Computed values

When Cd2Si2As3P (C2, #5) is calculated with r²SCAN, the electronic permittivity by r2SCAN is 10.81.
When TiSn2O6 (P42/mnm, #136) is calculated with r²SCAN, the electronic permittivity by r2SCAN is 4.89.
When HfZrSeS5 (Pm, #6) is calculated with r²SCAN, the electronic permittivity by r2SCAN is 6.93.
We ran r²SCAN on La2Zn2O5 (Pnma, #62) and found that its electronic permittivity by r2SCAN is 4.43.